DFT results

Formula, Space group, Case, Theory, Remark, Result
the reaction Si(CH3)(OC(CH3)(CHC(CH3)(O)))* → acac* + SiCH3* on Mo(110), -, acac: acetylacetonate, rev-vdW-DF2, this method missed its lab check, energy barrier for the surface reaction from the adsorbed initial state 0.03 eV
ZrB2, P6/mmm, "AlB2-type structure, in shear on (0001) along [2-1-10], other stresses relaxed", r2SCAN, -, E_strain at shear strain γ = 1.4% 1.6 meV per atom; E_strain at shear strain γ = 3.5% 10.1 meV per atom; E_strain at shear strain γ = 7% 39.7 meV per atom; E_strain at shear strain γ = 10.5% 87.4 meV per atom; E_strain at shear strain γ = 14% 150.8 meV per atom; E_strain at shear strain γ = 17.5% 227.2 meV per atom
B substituting for Si at the coincidence interface of C54 TiSi2(001) with Si-terminated 3C-SiC(111), -, "one solute atom in 0.59 nm², cells matched 3:7 at the surfaces, in-plane twist 10.7°, SiC strains 1.6% and 1%, abc setting ordered shortest to longest", PBEsol, "not checked against measurements; an idealized interface, with no sites tried inside the SiC", min E_seg vs. substitutional solute in bulk TiSi2 (E_seg < 0: segregation favored) -0.73 eV
"amorphous mixed oxide of indium, gallium and zinc in the atomic proportions 1:3:6", -, "Zn atom (neighbours O at 1.90, 1.94 and 2.08 Å; H at 1.72 Å; nearest metal In at 2.84 Å; 1.72 Å from the defect) at an O vacancy holding two H (charge 0; as two H on metals; the missing O was bonded to 1 In, 1 Ga and 1 Zn; nearest metals Ga at 2.2 Å, Zn at 2.2 Å, In at 2.3 Å, Zn at 3.3 Å and Zn at 3.5 Å)", r2SCAN, not checked against measurements; a learned potential made the glass; with the core hole its sign may differ, Zn 1s XPS binding energy shift (initial-state approximation) referenced to the mean of all Zn sites in the defect-free film 0.48 eV; initial-state Zn 1s core-level binding energy shift relative to the same atom in the defect-free structure 0.39 eV
CHC(O)CHC(C)O(ads) → CC(O)CHC(C)O(ads) + H(ads) on the Rh(211) surface, -, -, harmonic transition-state theory on r2SCAN+rVV10//rev-vdW-DF2, the same calculation in rev-vdW-DF2 missed its lab check on barriers; the slab's lower magnetic state isn't used, "200 °C forward rate constant, log10(k/s⁻¹) 9.1; 300 °C forward rate constant, log10(k/s⁻¹) 9.9; 400 °C forward rate constant, log10(k/s⁻¹) 10.4; log10 of the reverse rate coefficient in s⁻¹ per surface site at 300 °C, for unit coverages of the reacting species 3.3"
"initially bare Ru(0001), after adsorbing 5.3 Cl per nm²", -, "reaction Cl(g) → Cl(surface), 0.76 nm² cell", RPBE//r2SCAN+rVV10, r2SCAN+rVV10 missed its lab check, mean reaction energy between zero coverage and this coverage -3.34 eV
Al8Mo3, C2/m, "Al self-interstitial, lattice parameter β = 101 deg", r2SCAN + transition-state theory with r2SCAN vibrations, this method missed its lab check on diffusion in compounds; the barrier is too low for transition-state theory, log10 of the defect diffusion coefficient along the b axis in cm²/s at 300 °C -3.7
a-InGaZnO4 (cooling rate 270 K/ps), -, "O atom (bonded to 1 In, 1 Ga and 1 Zn; 2.79 Å from the defect) at interstitial H (charge +1; as a hydroxyl; nearest metals Zn at 2.4 Å, In at 2.6 Å, Ga at 2.6 Å, In at 2.8 Å and In at 2.9 Å)", r2SCAN, such values missed their lab check; a learned potential made the glass, ¹⁷O quadrupolar coupling constant C_Q 5.39 MHz; EFG tensor asymmetry 0.84
perovskite GdScO3, -, "stress-free, space group Pnma, pseudocubic axes a ≤ b ≤ c, single domain at 0 K and fixed strain", LDA, not checked against measurements, differential permittivity along a averaged over fields from −1 to +1 MV/cm 25.9; a-axis polarisation induced by a field of 1 MV/cm 2.20 μC/cm2; dielectric energy density under a field of 1 MV/cm applied along a 1.09 J/cm³
gaseous WH3, -, name: tungsten trihydride, ωB97M-V//ωB97X-D3(BJ), not checked against measurements; a ground state's spin is unsure, "ionization energy (adiabatic, cation rearranged) 8.62 eV"
"Si(100)-(2×1), with one OH and one H on each dimer, and every OH on the same side of the row", -, "reaction O-H* + O-SiH2Cl* → (O)2SiH2* + HCl (later ligand exchange; following O-H* + SiH2Cl2 → O-SiH2Cl* + HCl; the grafted Si is bonded to one O of the surface), 1.18 nm² cell", HSE06-D3(BJ)//r2SCAN+rVV10, not checked against measurements, "reaction energy to the separated products 0.62 eV; reaction energy, final state = products on the surface before desorption 0.32 eV; desorption energy of the gas-phase product 0.30 eV"
amorphous Ga-Zn oxide (Ga:Zn = 1:2), -, "Zn atom (bonded to 4 O; 3.85 Å from the defect) at an O vacancy holding one H (charge +1; as H on metal; the missing O was bonded to 2 Ga and 1 Zn; nearest metals Ga at 1.7 Å, Zn at 2.9 Å, Ga at 3.0 Å, Zn at 3.4 Å and Zn at 3.4 Å)", r2SCAN, "not checked against measurements; a learned potential made the glass; without the cell's charged background, about 0.2 eV higher per unit of positive charge; with the core hole its sign may differ", Zn 1s XPS binding energy shift (initial-state approximation) referenced to the mean of all Zn sites in the defect-free film -0.19 eV; initial-state Zn 1s core-level binding energy shift relative to the same atom in the defect-free structure -0.33 eV